Simulation summary

aqueous cleavage of the Si-F bond of Si(OSiH3)3-F (a cluster model of fluorinated SiO2) by water, associative pathway in pure water, 3 extra explicit H2O by DLPNO-CCSD(T)/CBS//B3LYP-D4 plus ωB97M-V/SMD solvation (remark: this method missed its lab check; in ωB97M-V/SMD it lies below a neighboring minimum, so is no barrier from that side) => free energy of the third activated complex (H transfer) relative to the sum of the individual reactant free energies at 25 °C 71.1 kJ mol⁻¹
gas-phase electron–MoClBr collision process yielding the MoCl⁺ fragment ion, a neutral Br atom and 2 free electrons by CCSD(T)//ωB97X-D3(BJ) (remark: not checked against measurements) => thermodynamic energy threshold E_thr at 0 K 11.46 eV
InAl7N8 in Cm, C on Al's site, an ordered alloy, on the 4b site with 4 N neighbours at a mean 1.89 Å by HSE06 (remark: this method missed its lab check) => highest stable charge state 1 e, q_min (lowest stable charge state) -1 e
the reaction Al(C2H5)2(Cp)* → Al(C2H5)2* + (Cp)* on Al-terminated RuAl(100) by r2SCAN+rVV10//rev-vdW-DF2 (remark: this method puts whole depositions too far uphill) => ΔE of reaction with adsorbates at infinite separation 0.16 eV
a-InGaZnO (In:Ga:Zn = 1:3:2), Ga atom (bonded to 4 O at 1.81 to 1.88 Å) (the higher in coupling of 2 such), defect-free, melt-quenched sample 7 by LAK on r2SCAN geometries (remark: such values missed their lab check; a learned potential made the glass) => NQCC C_Q for Ga-71 -11.0 MHz
a-InGaZnO (In:Ga:Zn = 4:2:3), In atom (bonded to 5 O at 2.01 to 2.21 Å), defect-free, melt-quenched sample 3 by r²SCAN (remark: such values missed their lab check, which had only other elements; a learned potential made the glass) => ¹¹⁵In nuclear quadrupole coupling constant (C_Q) -155 MHz, quadrupolar asymmetry 0.34
InAs in #216, Te substituting for As at an intrinsic stacking fault (ISF) on (111), net charge +1 e by HSE06 on r2SCAN geometries (VASP) (remark: not checked against measurements; uncertain by about 0.005 eV from the potential step across the fault) => dopant segregation energy at the site closest to the fault plane, taken from the side of the polar fault with the lower dopant energy, negative values meaning segregation is favored 0.000 eV, minimum segregation energy over sites near the planar fault, for the side of the polar fault on which the defect has the lower energy, negative if bound to the fault -0.009 eV
shandite-type Pb₂Rh₃S₂, geometry optimized at the r²SCAN level by HSE06 => ρ₀λ product along a (constant mean free path approximation) 22.8 ×10⁻¹⁶ Ω m², resistivity–mean free path product for transport along c, constant-λ approximation 32.3 ×10⁻¹⁶ Ω m², product of bulk resistivity and electron mean free path ρ0λ (constant λ, conductivity averaged over directions) 25.3 ×10⁻¹⁶ Ω m²
amorphous GaZnO_x (Ga/Zn = 2/1), O atom (bonded to 3 Ga at 1.86 to 1.94 Å), defect-free, melt-quenched sample 2 by LAK on r2SCAN geometries (remark: such values missed their lab check; a learned potential made the glass) => C_Q(¹⁷O) 5.75 MHz
zinc-blende Ge₀.₅Si₀.₅ in #216, Ta substituting for Ge by HSE06 => zero-phonon line energy E_ZPL for capture of an electron by the defect with charge 0 0.55 eV
interstitial O in amorphous Ga-Zn oxide (Ga:Zn = 5:1), at a site where it rests at charge 0 as a peroxide ion, with O bonded to Ga at 1.94 Å, Ga at 2.03 Å, and O bonded to Ga at 1.91 Å, Ga at 2.08 Å by HISS (remark: a learned potential made the glass; not checked against measurements, and a related check on crystals missed; a single hole may be bound too weakly; one site in one model; a lower form of another sort isn't counted) => effective Hubbard correlation energy U of the defect -1.16 eV
amorphous InGaZnO4 of low density (5.53 g/cm³), O atom (bonded to 3 In and 1 Zn; 3.68 Å from the defect) at interstitial H (charge -1; as a hydroxyl; nearest metals Ga at 2.4 Å, In at 2.6 Å, In at 2.8 Å, Ga at 2.8 Å and In at 2.8 Å) by HSE06 on r2SCAN geometries (remark: such values missed their lab check; a learned potential made the glass; the structure isn't a minimum in HSE06; metals trap two of the electrons, and in HSE06 such forms are almost never as stable as charge +1; includes a lasting rearrangement of the glass; the sign means little, as η is near 1) => C_Q(¹⁷O) -4.05 MHz
Si, C interstitial next to Ga on a lattice site, total magnetic moment 1 μB for q = 0 and 0 μB for q = -1, metastable configuration at q = -1 by DD-r2SCAN + one-dimensional multiphonon theory with HSE06 coupling (remark: such values missed their lab check badly, and real capture can be far faster) => electron-capture cross section of the 0 charge state at 300 K, direct multiphonon process 7.1e-15 cm²
native-oxide model for ruthenium consisting of a disordered RuO₂ layer on Ru(0001) with 3.8 OH per square nanometre, reaction Hf(NMe2)4 → C8H23HfN4* + H* (by C-H scission; Hf(NMe2)4 = tetrakis(dimethylamido)hafnium), 1.57 nm² of surface per supercell by optB88-vdW//r2SCAN+rVV10 (remark: not checked against measurements; its electronic state is in doubt; one patch of a glass that a learned potential made; other bonds change too) => energy change from isolated reactants to adsorbed products, surface annealed -3.09 eV
otherwise H-terminated Si(001)-(2×1), reaction Si2H6(g) → SiH3* + SiH3* (dissociative adsorption; SiH3 goes to the Si atom and SiH3 to the C atom) at the two atoms of one dimer (bare Si and bare C), slab model with a 2.36 nm² lateral cell by RPBE//r2SCAN+rVV10 (remark: r2SCAN+rVV10 missed its lab check on barriers) => activation energy from the adsorbed state 0.57 eV, transition state energy with respect to the isolated reactants 0.88 eV, activation energy for the back reaction 2.52 eV, effective energy barrier (largest climb from any state to any later state on the path) 0.88 eV
bulk wurtzite Al0.67Sc0.33N, ordered alloy with zigzag chains of the rarer cation, at +2% biaxial strain in its (0001) plane by r2SCAN+rVV10 (remark: not checked against measurements) => spontaneous polarization normal to (0001) (counted from the layered hexagonal structure) 91.0 μC/cm²
V_O in amorphous In-Zn-O (In:Zn = 2:1 at. ratio), 168-atom model no. 8 by HISS + transition-state theory with r2SCAN prefactors (remark: a learned potential made the glass; not checked against measurements; the highest saddle's energy is only estimated; corrected for the glass's own relaxation) => log10 of the defect diffusion coefficient in cm²/s for charge state +2 at 100 °C -19.6, log10 of the defect diffusion coefficient in cm²/s for charge state +2 at 200 °C -15.5, log10 of the defect diffusion coefficient in cm²/s for charge state +2 at 300 °C -13.0, log10 of the defect diffusion coefficient in cm²/s for charge state +2 at 400 °C -11.2
the reaction CCHNC* → CHC* + CN* on Ni(111) by optB88-vdW//rev-vdW-DF2 (remark: not checked against measurements) => ΔE of reaction with adsorbates at infinite separation 0.02 eV
reaction IrCp(CO)2(g) → Ir(s) + 19/4 C(s) + CO2(g) + 5/4 CH4(g) by optB88-vdW//rev-vdW-DF2 (remark: this method missed its lab check, putting depositions too far uphill) => ΔE_rxn (electronic) -3.68 eV, reaction free energy at 200 °C with each gas at 1 bar -4.13 eV, reaction free energy at 300 °C with each gas at 1 bar -4.22 eV, reaction free energy at 400 °C with each gas at 1 bar -4.31 eV
aqueous cleavage of the Si-Si bond of SiH-Si across the dimer of a nine-atom cage cut from Si(100) and capped with H (a cluster model of silicon) by F⁻, extra explicit waters: 3, etchant: 1 M, mechanism: associative by r2SCAN-D4/SMD//B3LYP-D4 (remark: this method missed its lab check) => G(product complex) − G(separated reactants) at 25 °C -14.9 kJ mol⁻¹
Sn₂Al₂Sr₃ in #71, relaxed using the r2SCAN functional, a the shortest axis and c the longest by LAK => vF (Fermi-surface average) 4.94 ×10⁵ m/s
AlN in non-crystalline form, reaction Al-N + H2 → Al-H + H-N of one molecule with one Al-N bond, single reaction site chosen for low E_product, 1.79 Å bond, first shell of attacked Al: 4 N, of leaving N: 3 Al, θ at N = 107° and 136° relative to the bond by rev-vdW-DF2 on r2SCAN+rVV10 geometries (remark: not checked against measurements; a learned potential made the glass; the search is unsure in glasses with a metal) => energy of the pre-reaction complex relative to the gas-phase molecule and the bare glass 1.23 eV
H2O adsorbed on Si-terminated tetragonal MoSi2(112) by r2SCAN+rVV10//rev-vdW-DF2 (remark: the same calculation in rev-vdW-DF2 missed its lab check) => adsorbate binding energy (negative = attractive) -0.56 eV
aqueous-phase conversion of [VO₂(H₃PO₄)(H₂O)₃]⁺ to [VO₂(H₂PO₄)(H₂O)₃] with release of H⁺, ligand, in any protonation state: phosphate by ωB97M-V/SMD//B3LYP-D4 with no outer waters and a literature proton hydration energy (remark: this method missed its lab check; the method's mean absolute error on like measurements is 4.1 log units) => pK_a at 25 °C -6.2, standard reaction free energy ΔG° at 25 °C -35.3 kJ mol⁻¹